{"formula": "low-density non-crystalline InGaZnO4 (mass density 5.53 g/cm³)", "case": "Ga atom (bonded to 4 O; 3.05 Å from the defect) at interstitial H (charge +1; as a hydroxyl; nearest metals In at 2.6 Å, In at 2.6 Å, Zn at 2.8 Å, Ga at 3.0 Å and Ga at 3.0 Å)", "xc": "r2SCAN", "remark": "not checked against measurements; a learned potential made the glass; without the cell's charged background, about 0.2 eV higher per unit of positive charge; with the core hole its sign may differ", "initial-state Ga 1s core-level shift (CLS) from the mean Ga binding energy in the defect-free film [eV]": -0.40, "change in the atom's initial-state Ga 1s binding energy on introducing the defect [eV]": 0.08}